Simulation summary

Formula; Space group; Case; Method; Remark; Result
2×1-reconstructed Ge(100) with both atoms of each dimer terminated by one H apiece; -; SiH3Cl adsorbed, 1.28 nm² cell, gas at 10 Pa; transition-state theory on optB88-vdW//r²SCAN+rVV10; not checked against measurements; log10 of the fractional coverage of physisorbed or chemisorbed intact molecules in equilibrium with the gas at 250 °C, not counting reactions -8.6
HI adsorbed on Si-terminated Mo3Si(110); -; -; detailed balance with unit sticking on rev-vdW-DF2; "this method missed its lab check on binding energies; some starts fell apart, so it may be short-lived"; "log10 of the rate constant for desorption in s⁻¹ at 200 °C 9.6; log10 of the rate constant for desorption in s⁻¹ at 300 °C 10.4; log10 of the rate constant for desorption in s⁻¹ at 400 °C 11.0"
Ge-Si bond breaking by HF(aq) in SiGe modeled as a GeH(SiH3)F-SiH3 cluster; -; 3 further explicit waters, etchant at 1 mol/L, associative path; PBE0-D3(BJ)/SMD//B3LYP-D4; "this method missed its lab check; the change with temperature is unreliable; ωB97M-V's barriers for Ge and SiGe are far above those from measured etch rates"; log10 of the Eyring rate constant per bond (s⁻¹) at 80 °C and 1 M etchant -11.2
cation-codoped polar orthorhombic ZrO2 containing Lu (6.25% of cation sites) and Ta (6.25% of cation sites); -; stress-free, one quasi-random Zr28Lu2Ta2O64 cell; r2SCAN meta-GGA; not checked against measurements; "Hill-averaged bulk modulus 202 GPa; shear modulus G (VRH) 105 GPa"
gaseous Si(OH)2(OEt)2; -; name: diethoxydihydroxysilane; ωB97X-D3(BJ); -; "smallest silicon–oxygen internuclear separation (central atom to ligand) 1.627 Å; maximum centre-to-ligand Si–O distance 1.639 Å; minimum bond angle θ(O–Si–O) 106 degrees; ∠(O–Si–O)_max 116 degrees"
amorphous InGaZnO_x (In/Ga/Zn molar ratio 2/1/2); -; "In atom (neighbours O at 2.09, 2.17, 2.18, 2.19, 2.23 and 2.25 Å; nearest metal Zn at 3.02 Å; 5.12 Å from the defect) at an O vacancy (charge +1; the missing O was bonded to 2 Ga and 1 Zn; nearest metals Ga at 1.6 Å, Zn at 2.2 Å, Ga at 2.7 Å, Zn at 2.9 Å and Ga at 3.4 Å)"; LAK on r²SCAN geometries; "a learned potential made the glass; this form is never the stable one in HSE06"; "local s spin magnetization inside the PAW sphere 0.001 electrons; p contribution to the atom's net spin in its projector augmented-wave (PAW) sphere 0.001 electrons; atomic d spin population ρd within the PAW radius 0.000 electrons"
the reaction SiBr2I* → SiBr2* + I* on Si-terminated TiSi(210) (axes b < c < a); -; -; r²SCAN+rVV10//rev-vdW-DF2; not checked against measurements; reaction energy E_rxn, non-interacting separate adsorbates -0.11 eV
one vanadium atom on an unsupported 1H-WS2 monolayer with a pair of sulfur vacancies stacked directly above one another in the two faces; -; at the transition state for passing through; r²SCAN+rVV10; -; E_def(sheet) 4.39 eV
polar orthorhombic (Pca21) Hf0.5Zr0.5O2 with Nb on 6.25% of the cation sites and N on 3.12% of the anion sites; -; stress-free, one quasi-random Hf15Zr15Nb2O62N2 cell, single domain, axis 1 the long one and 3 along the polarization as counted from fluorite; GGA-PBEsol; not checked against measurements; "d33 -1.8 pm/V; d31 -3.5 pm/V; d32 -2.7 pm/V; d15 -3.9 pm/V; d24 9.6 pm/V; d33,f (clamped film, along c) -3.75 pm/V"
isolated neutral H–P atom pair; -; lowest electronic state found, classical scattering by the repulsive part of the potential, by centre-of-mass energy; scalar-relativistic PBE0; not checked against measurements; "transport cross section at 100 eV 0.729 Å²; transport cross section at 300 eV 0.268 Å²; transport cross section at 1000 eV 0.0736 Å²; transport cross section at 3000 eV 0.0186 Å²"
B2 CdY; -; r2SCAN structure; r²SCAN + spin-orbit coupling; -; "Sharvin conductance per unit area through the (001) plane 0.522 ×10¹⁵ S/m²; Sharvin conductance per unit area through the (110) plane 0.585 ×10¹⁵ S/m²; Sharvin conductance per unit area through the (111) plane 0.593 ×10¹⁵ S/m²"
H⁺ fragment ion production via e⁻ + SiHFCl2 → SiFCl2 + H⁺ + 2e⁻ in the gas phase; -; -; B2GP-PLYP-D3(BJ)//ωB97X-D3(BJ); not checked against measurements; thermodynamic threshold energy at 0 K 17.50 eV
second transition state in the aqueous cleavage of the Si-O bond of Si(CH3)2(OH)-OH (a cluster model of a low-k organosilicate) by F⁻; -; "3 further explicit waters, etchant at 1 mol/L, associative path; at this point: Si-O breaks"; B3LYP-D4/C-PCM; -; "Si–O_LG distance (LG: leaving group) 2.564 Å; magnitude of the imaginary wavenumber 95 1/cm"
lone Cu adatom on the Ga-alloyed Ta(110) surface, with Ga in 25% of top-layer sites; -; -; transition-state theory on RPBE with r²SCAN+rVV10's prefactor; "not checked against measurements; the added element's arrangement is assumed"; "single-path hopping rate in the most favorable direction at 25 °C 310000 s⁻¹; single-path hopping rate in the most favorable direction at 100 °C 8.1e+06 s⁻¹; single-path hopping rate in the most favorable direction at 250 °C 3.3e+08 s⁻¹; single-path hopping rate in the most favorable direction at 400 °C 2.6e+09 s⁻¹"
initially bare Si0.5Ge0.5(100), with buckled dimers (p(2×2)), after adsorbing 1.6 HCl per nm²; -; 1.23 nm² cell; r²SCAN+rVV10; "from a provisional projection; one random arrangement of the alloy"; "ICOHP(Cl-Si), mean for added Cl bonded to 1 Si -6.87 eV; ICOBI-derived mean bond order of Cl–Si bonds formed by added Cl having 1 Si in the first coordination shell 0.87"
ferroelectric orthorhombic (Pca2_1) HfO2 with 3.12% uncompensated oxygen vacancies (per O site); -; (001) film at 0% biaxial strain, Hf32O62 cell, uniform polarization reversal with oxygen crossing the cation planes, through Pbcm; GGA-PBEsol; "the same calculation in r2SCAN+rVV10 missed its lab check; real films switch at far lower fields"; "Ec,int from the path's maximum slope, forward direction 16.4 MV/cm; backward-switching intrinsic Ec, from the steepest gradient of the energy–polarization path 16.5 MV/cm"
In_Al near the a-Al2O3/a-InGaZnO4 interface; -; 0.2 Å into the amorphous InGaZnO4 from interface 1, at a site bonded to 5 O; TASK; "one site in one model; a metastable level in HSE06; the same calculation in HSE06 missed its lab check"; (+2/+1) charge transition level above the a-InGaZnO4 VBM 0.15 eV
diamond cubic elemental silicon; Fd-3m; defect pair of a substitutional Ga atom and a substitutional B atom, charge -1, spin 1/2, about C3v symmetry, nucleus: Si with 4 Si at 2.36 to 2.37 Å, 6.08 Å from the atom with the most spin, mean of 3 alike; HSE06 hybrid DFT; "probably depends on the cell's size; the isotropic part lacks core polarization"; "isotropic hyperfine interaction with the ²⁹Si nucleus -5.49 MHz; anisotropic part b of the silicon-29 hyperfine interaction (where A∥ = a + 2b) -3.38 MHz"
beta-trisilicon tetranitride; -; Y-for-Si substitution, net spin 2 μB at charge +1 and 1 μB at charge 0; r2SCAN meta-GGA; "it has rearranged away from the named sites; one charge would lose its carrier to a band; from an extrapolated curve; such values missed their lab check"; "Franck–Condon energy EFC in final charge state +1, from the ground-state geometry of initial charge state 0 0.55 eV; Huang–Rhys factor S for relaxation in charge state +1 from the geometry of charge state 0 9.1"
oxygen vacancy in amorphous In–Ga–Zn–O (In:Ga:Zn = 2:1:3); -; Fermi level at the conduction band minimum, against ½O2; HSE06 (relaxed in HSE06); "a learned potential made the glass; not checked against measurements"; site-to-site variation (standard deviation) of ΔHf for the defect with charge +2 0.65 eV
cubic strontium titanium trioxide; Pm-3m; W-for-Sr substitution; HSE06 hybrid DFT; "spin-orbit coupling matters here, and is left out; less sure for a partly filled d or f shell; the host's gap is unsure"; "transition level (+2/+4) above Ev 2.83 eV; transition level (+2/+4) below Ec 0.50 eV"
isolated neutral Zn–Ta atom pair; -; lowest electronic state found, head-on collision, by centre-of-mass energy; scalar-relativistic MP2; not checked against measurements; closest-approach distance at 300 eV 0.867 Å
ordered In0.75Al0.25As; P-43m; Sb-for-As substitution, an ordered alloy; DD-RSH-CAM; -; only stable charge state 0.00 e
an extra Ru atom in amorphous SiO2 with one OH group to six Si; -; Fermi level at mid-gap; HSE06 on r²SCAN geometries; "not checked against measurements; the glass is a bond-switching model"; charge state with the lowest formation energy 1 e
Al substituting for Ni at the (011) twin boundary in MnP-type NiSi; -; one solute atom per 0.66 nm²; GGA-PBEsol; not checked against measurements; change in Griffith work of interfacial separation per solute atom (Rice-Wang, negative if embrittling), solute kept at the site where cleavage finds it -0.83 eV
amorphous SiO2 with 4.1 OH per nm²; -; "reaction O-H* + Ru(EtCp)2 → O-Ru(EtCp)* + EtCpH (Ru(EtCp)2 = bis(ethylcyclopentadienyl)ruthenium) at a full inhibitor layer of HCOOH (bound by HCOOH + OH* → CHO2* + H2O; 4.1 per nm²), less one molecule per cell,, 1.45 nm² cell"; optB88-vdW//r²SCAN+rVV10; "not checked against measurements; one patch of a glass that a learned potential made; the slab has a lower form"; "E(adsorbed products) − E(separated reactants) 0.92 eV; energy of the separated products relative to the separated reactants 1.33 eV"
wurtzite AlN with Li on 4.17% of the cation sites and Hf on 8.33% of the cation sites; -; stress-free, one quasi-random Al42Hf4Li2N48 cell; GGA-PBEsol; the same calculation in r2SCAN+rVV10 missed its lab check; "high-frequency dielectric constant perpendicular to the c axis 4.87; optical dielectric constant along the c-axis 5.14"
bare bixbyite-type In2O3(111); -; reaction In* + NbF5(g) → [1 Nb in In's place, with 2 F adsorbed]* + InF3(g) at a top In atom (originally bonded to 5 O), 1.78 nm² cell; RPBE//r²SCAN+rVV10; not checked against measurements; energy change of the conversion reaction 0.46 eV
gas-phase formation of MoOCl2I and AlClI2 from MoOCl3 and AlI3 via ligand exchange; -; -; PW6B95-D3(BJ)//ωB97X-D3(BJ); not checked against measurements; ΔH_rxn at 298 K -21.4 kJ/mol
monoclinic HfO2, space group P21/c, with Ge substituted on 18.8% of the cation sublattice; -; stress-free, one quasi-random Hf26Ge6O64 cell; HSE06 hybrid DFT; "not checked against measurements; the monoclinic phase is strongly distorted"; calculated bandgap energy (counting any defect levels) 5.36 eV
Al substitutional at the S site of freestanding single-layer 2H-WS2; -; -; rev-vdW-DF2; such values missed their lab check; "donor level (0/+1) above Ev 0.54 eV; donor level (0/+1) below Ec 1.32 eV; vacuum-referenced (+1/0) charge transition level -5.39 eV; acceptor level (−1/0) above Ev 1.30 eV; acceptor level (−1/0) below Ec 0.57 eV; vacuum-referenced (0/-1) charge transition level -4.63 eV"
Hf-doped wurtzite GaN with Hf on 18.8% of cation sites and charge-compensating vacancies on 6.25% of cation sites; -; stress-free, one quasi-random Ga36Hf9N48 cell; HSE06 hybrid DFT; not checked against measurements; c-axis longitudinal speed of sound under open-circuit conditions 5.74 km/s